Zn2CoSn in P63/mmc by SevenNet-l3i5 (machine-learned potential) (remark: without LO-TO splitting) -> top optical phonon 221 cm-1
Ca2ZnTe3 in Immm by GGA-PBEsol (remark: without LO-TO splitting) -> top optical phonon 190 cm-1
Ta3W2CN4 in P3m1 by PET-OMat-S (machine-learned potential) (remark: without LO-TO splitting) -> top optical phonon 704 cm-1
Cu5Fe in Cmmm by PET-OMat-S (machine-learned potential) (remark: without LO-TO splitting) -> top optical phonon 256 cm-1
C2H2N6O4 in P21/c, 6 GPa by r2SCAN+D3(BJ) (remark: without LO-TO splitting) -> top optical phonon 3228 cm-1
LiCoC2O6 in R-3 by PET-OMat-S (machine-learned potential) (remark: without LO-TO splitting) -> top optical phonon 1388 cm-1
UIrGa5 in P4/mmm by GGA-PBEsol (remark: without LO-TO splitting) -> top optical phonon 248 cm-1
MgIrLi2 in P4/mmm by PET-MAD-S 1.6 (machine-learned potential) (remark: without LO-TO splitting) -> top optical phonon 481 cm-1